amorphous HfO2 with 6.7 OH/nm², HfI4 adsorbed on a full inhibitor layer of (dimethylamino)trimethylsilane (bound by SiMe3(NMe2) + H* → SiC3H9* + C2H7N; 2.5 per nm²), less one molecule per cell,, 1.19 nm² periodic slab, gas held at 10 Pa
functional: transition-state theory on r²SCAN+rVV10
remark: not checked against measurements; it binds more strongly between the inhibitors; one patch of a glass that a learned potential made; with estimated vibrations
log10 of the equilibrium fractional coverage of the molecular (non-dissociated) precursor state at 250 °C, ignoring its reactions: -0.9

amorphous Ta2O5 with 4.7 OH/nm², reaction O-[C3H9Si]* + MoCl5 → O-MoCl4* + [C3H9Si]Cl at a full inhibitor layer of (dimethylamino)trimethylsilane (bound by SiMe3(NMe2) + H* → SiC3H9* + C2H7N; 3.9 per nm²), 1.27 nm² periodic slab, gas held at 10 Pa
functional: transition-state theory on r²SCAN+rVV10
remark: not checked against measurements; a higher saddle may lie on the way; an unconfirmed saddle; one patch of a glass that a learned potential made; other bonds change too; the slab has a lower form; with estimated vibrations
log10 of the prefactor of the reaction from the adsorbed state in s⁻¹ at 400 °C: 12.4

Mo(110), with half a layer of O in threefold hollows (2×1), reaction Hf(NMe2)4 → C8H23HfN4* + H* (by C-H scission, on the surface's metal atoms; Hf(NMe2)4 = tetrakis(dimethylamido)hafnium) at a full inhibitor layer of butanethiol (bound by BuSH → C4H9S* + ½ H2; 5.0 per nm²), 1.82 nm² cell
functional: r²SCAN+rVV10
remark: not checked against measurements; a product has no bond to the surface, and might desorb
ΔEr for forming the adsorbed products from the non-interacting reactants: 0.88 eV

W(110), with half a layer of O in threefold hollows (2×1), reaction MoO2Cl2 → MoOCl2* + O* at a full inhibitor layer of aniline (bound by aniline → C6H6N* + ½ H2; 3.5 per nm²), 1.70 nm² cell, gas at 10 Pa
functional: transition-state theory on rev-vdW-DF2//r²SCAN+rVV10
remark: not checked against measurements; from a constrained structure, not a true saddle; the product can fall back, so it assumes a further step that takes 1 s; the top may be a constrained point on the way into the layer; with estimated vibrations
log10 of the site-normalised net rate (s⁻¹) at 250 °C, parallel reactions not considered: -13.0
log10 of the site-normalised net rate (s⁻¹) at 400 °C, parallel reactions not considered: -13.2
log10 of the site-normalised net rate (s⁻¹) at 550 °C, parallel reactions not considered: -13.4